Computed values

Q: What does PET-OMat-S (machine-learned potential) give for a 2D sheet of MgFeClBr3 (in-plane uniaxial ε = +4%, ⊥ shortest lattice translation)?
A: The strain energy Es is 5.959 meV/atom and the in-plane uniaxial stress (+ tensile, − compressive) is 1.112 N/m.

Task: estimate the PBE+D3(BJ) result for enargite (Cu3AsS4) ((001) biaxial strain, ε = +1%).
Answer: strain energy Es 1.735 meV/atom and average of the two in-plane principal stresses (tension taken as positive) 1.560 GPa

Q: What does SevenNet-0 (machine-learned potential) give for CuCrTe2 (space group No. 115) (uniaxial [100] strain of +1%)?
A: The strain energy Es is 0.304 meV/atom and the axial stress under uniaxial loading (tensile positive) is 0.363 GPa.

Task: estimate the PET-MAD-S 1.6 (machine-learned potential) result for α-cristobalite silicon(IV) oxide (space group No. 96) (+4.5% [001]/[100] shear strain).
Answer: strain energy Es 6.376 meV/atom and shear stress τ 3.131 GPa

Task: estimate the SevenNet-0+D3(BJ) (machine-learned potential) result for Cu2InGaO4 (space group Pmma) (+1.5% uniaxial strain along [001]).
Answer: strain energy Es 1.240 meV/atom and axial stress under uniaxial loading (tensile positive) 2.120 GPa

Task: estimate the PET-OMAD-S (machine-learned potential) result for ZrTi2Zn2Sn2 (space group No. 69) ((010) biaxial strain, ε = -2%).
Answer: strain energy Es 11.48 meV/atom and average of the two in-plane principal stresses (tension taken as positive) -5.322 GPa

Q: What does PET-MAD-S 1.6 (machine-learned potential) give for Sc2AlN3 (space group No. 164) (uniaxial [11-20] strain of +1%)?
A: The strain energy Es is 1.228 meV/atom and the axial stress under uniaxial loading (tensile positive) is 3.797 GPa.

Task: estimate the MACE-MPA-0 (machine-learned potential) result for Mn3GaN (space group P4/mmm) (-3% biaxial strain in the (001) plane) (remark: not the ground state).
Answer: strain energy Es 20.29 meV/atom and average of the two in-plane principal stresses (tension taken as positive) -11.45 GPa

Task: estimate the LDA result for Hg2Zn3SeTe4 (space group Imm2) (+1.5% biaxial strain in the (001) plane) (remark: doubtful).
Answer: strain energy Es 1.957 meV/atom

Task: estimate the PET-MAD-S 1.6 (machine-learned potential) result for Sr3Ge2As4 (space group No. 14) ((001) biaxial strain, ε = +2%).
Answer: strain energy Es 4.765 meV/atom and average of the two in-plane principal stresses (tension taken as positive) 1.339 GPa

Q: What does PET-OMAD-S+D3(BJ) (machine-learned potential) give for Cu4TiS4 (space group No. 121) ((001) biaxial strain, ε = -4.5%)?
A: The strain energy Es is 25.80 meV/atom and the average of the two in-plane principal stresses (tension taken as positive) is -6.167 GPa.

Task: estimate the GGA-PBEsol result for K4CuAlF8 (space group C2/m) (-3% biaxial strain in the (001) plane, other dimensions held) (remark: doubtful).
Answer: strain energy Es 12.27 meV/atom